Formula & Space group & Case & Functional & Remark & Result & experiment \\
\hline
Al1 Bi1 Fe2 O6 & R3, No. 146 & - & r²SCAN & - & largest spin moment on one atom 3.959 μB & - \\
LiCu$_3$O$_2$ & Pn$\bar{3}$m & - & MACE-MPA-0 (machine-learned potential) & - & lowest optical phonon at the zone centre (negative if imaginary) -156.7 cm⁻¹ & - \\
MnZnO$_2$ & P3m1 & +3% biaxial strain in (0001), no Poisson relaxation & SevenNet-l3i5 (machine-learned potential) & - & energy relative to the unstrained cell 14.93 meV/atom; mean in-plane stress, positive in tension 5.838 GPa & - \\
MgLiSn & F$\bar{4}$3m & +2% uniaxial strain parallel to [111] & GGA-PBEsol & - & lattice constant a 6.365 Å; density 3.864 g/cm³; mean distance to the nearest neighbour 2.749 Å; shortest distance from Li to its first shell of neighbours 2.749 Å; longest distance from Li to its first shell of neighbours 2.779 Å; mean transverse strain -0.495 % & - \\
SrGdCu10 & P6/mmm & - & GGA-PBE & - & net moment 0.60 μB/atom & - \\
Ge$_2$Si$_5$C & Pmm2 & - & PBE+rVV10L & - & density of states within about 0.2 eV of the Fermi level 0.048 states/eV per atom & - \\
Bi$_2$RuFeO$_6$ & R3 & biaxially strained by +2% in the (0001) plane & GGA-PBEsol & - & spin polarisation near the Fermi level 18.99 %; largest spin moment on one atom 3.609 μB; energy relative to the unstrained cell 7.175 meV/atom; mean in-plane stress, positive in tension 4.964 GPa & - \\
CsCl-type TaMo & - & - & GGA-PBE & - & elastic constant C44 64.89 GPa; Poisson's ratio (Hill average) 0.344; longitudinal speed of sound in a polycrystal 4.983 km/s; transverse speed of sound in a polycrystal 2.430 km/s; elastic Debye temperature 317.0 K & - \\
W3FeB8 & P3m1 & - & SevenNet-l3i5 (machine-learned potential) & - & elastic constant C44 84.20 GPa & - \\
Li$_4$In$_2$GaSb & R$\bar{3}$m & - & MACE-MPA-0 (machine-learned potential) & - & energy of formation -0.32 eV/atom & - \\
B2 ruthenium monoaluminide & Pm$\bar{3}$m & +2.4% biaxial strain in (001), no Poisson relaxation & MACE-MPA-0 (machine-learned potential) & - & lowest optical phonon at the zone centre (negative if imaginary) 253.3 cm⁻¹ & - \\
ditantalum pentoxide & I4/mmm & at a pressure of 2 GPa & GGA-PBEsol & - & lattice constant a 5.241 Å; lattice constant c 9.500 Å; density 5.625 g/cm³; mean distance to the nearest neighbour 1.901 Å; shortest distance from O to its first shell of neighbours 1.877 Å; longest distance from O to its first shell of neighbours 1.919 Å & Ta2O5 (phase not stated) at ambient pressure: density 8.2 g/cm³ (given as specific gravity) \\
Au2PdSn3 & R-3c & - & GGA-PBE & - & density of states within about 0.4 eV of the Fermi level 0.364 states/eV per atom & - \\
trizinc diphosphide & Pn$\bar{3}$m & - & DFT-LDA & doubtful: it includes the strain energy of another functional's geometry & energy of formation 0.02 eV/atom & Zn3P2 (tetragonal, P42/nmc): formation enthalpy -39.5 kcal/mol (298 K, from red phosphorus) \\
Co$_2$PdNi$_3$ & P3m1 & biaxially strained by -3% in the (0001) plane & EAM (force field) & - & volume 11.3 Å³/atom & - \\
AlTaO4 & P-4m2 & at 8 GPa & GGA-PBE & doubtful & mean electron mass 0.84 m_e & - \\
TaNbS2Se2 & P3m1 & - & MACE-MPA-0 (machine-learned potential) & doubtful: it includes the strain energy of another functional's geometry & energy of formation -0.93 eV/atom & - \\
ZnCd$_2$S$_2$Se & P3m1 & - & GGA-PBE & - & density 4.751 g/cm³; mean distance to the nearest neighbour 2.482 Å; lattice constant a 4.146 Å; lattice constant c 10.17 Å; mean distance from the Zn site to its 4 nearest neighbours 2.478 Å & - \\
MnFeAuAl & F$\bar{4}$3m & - & RPBE & doubtful & density of states within about 0.2 eV of the Fermi level 0.394 states/eV per atom; spin polarisation near the Fermi level 48.55 % & - \\
NaCuS & P4/nmm & - & GGA-PBEsol & without LO-TO splitting & top optical phonon 268 cm-1 & - \\
sphalerite zinc telluride & - & under uniaxial strain of +1.6% in the [001] direction, other dimensions fixed & GGA-PBE & - & mean distance to the nearest neighbour 2.691 Å; shortest distance from Te to its first shell of neighbours 2.691 Å; longest distance from Te to its first shell of neighbours 2.691 Å & - \\
ordered In$_{0.8}$Al$_{0.2}$N & R3m & - & rev-vdW-DF2 & - & energy of formation -0.26 eV/atom & - \\
Cd$_2$HgF$_6$ & Immm & - & SevenNet-l3i5 (machine-learned potential) & - & bulk modulus 92 GPa & - \\
ordered W$_{0.75}$Mo$_{0.25}$Te$_2$ & P$\bar{6}$m2 & +1.2% uniaxial strain parallel to [11$\bar{2}$0] & rev-vdW-DF2 & - & lattice constant c 28.13 Å; density 9.011 g/cm³; mean distance to the nearest neighbour 2.733 Å; shortest distance from W to its first shell of neighbours 2.734 Å; longest distance from W to its first shell of neighbours 2.743 Å; mean transverse strain -0.245 % & - \\